Task: estimate the DD-r2SCANH result for SiCl4 (I-43m) (remark: doubtful: the result may owe much to the strain of another method's geometry).
Answer: median energy of optical excitations 15.44 eV

Task: estimate the MS2 result for Sc2Sr2O5 (P4/mmm, #123).
Answer: median energy of optical excitations 8.020 eV

Q: What does r2SCAN+D3(BJ) give for AgS2TaO7 (Cmcm, #63)?
A: The median energy of optical excitations is 7.915 eV.

Task: estimate the DFT (PBEsol) result for TiCaP2O8 (C2/m, #12) (ε_biax = +2.4% in the (100) plane).
Answer: median energy of optical excitations 7.943 eV, energy relative to the unstrained structure 7.501 meV per atom and mean in-plane stress (negative in compression) 4.269 GPa

Task: estimate the DFT (PBEsol) result for K2NaYCl6 (R-3).
Answer: median energy of optical excitations 9.200 eV

Task: estimate the HLE16 result for Ga2SiSe (I-42d, #122) (+4.5% [100]/[001] shear strain).
Answer: median energy of optical excitations 4.069 eV

Task: estimate the HSE06+BSE result for AlLiTl2H6 (Fm-3m, #225).
Answer: median energy of optical excitations 4.481 eV

Task: estimate the DFT (r2SCAN) result for Ga3Sr3Si2SbO14 (P321, #150) (keeping the Ba3Ga3Si2SbO14 lattice).
Answer: median energy of optical excitations 10.70 eV

Task: estimate the TASK result for Al2In4NAs5 (P3m1, #156) (under 3 GPa) (remark: doubtful: so small a gap may close between the k-points).
Answer: median energy of optical excitations 5.008 eV

Q: What does DFT (PBEsol) give for ordered Hg0.125Mg0.875S0.75Se0.25 (P3m1, #156)?
A: The median energy of optical excitations is 6.144 eV.

Q: What does GAM give for ordered Sc2Te0.5Se2.5 (C2, #5)?
A: The median energy of optical excitations is 2.994 eV.

Task: estimate the rev-vdW-DF2 result for 4H-stannic sulfide (P6_3mc, #186) (under 8 GPa).
Answer: median energy of optical excitations 4.564 eV

Task: estimate the HSE06+BSE result for Te2O2SeS (Pm, #6).
Answer: median energy of optical excitations 4.157 eV

Q: What does mTASK give for matlockite-type bismuth(III) oxybromide (ε_biax = -4.5% in the (001) plane)?
A: The median energy of optical excitations is 7.536 eV.

Q: What does DFT (PBEsol) give for La2Ti2O5Se2 (I4/mmm) (on the lattice of La2Hf2O5Se2)?
A: The median energy of optical excitations is 4.458 eV.

Q: What does HSE12s give for cubic antiperovskite Ca3GeO (ε_biax = +1% in the (001) plane) (remark: doubtful)?
A: The median energy of optical excitations is 2.768 eV.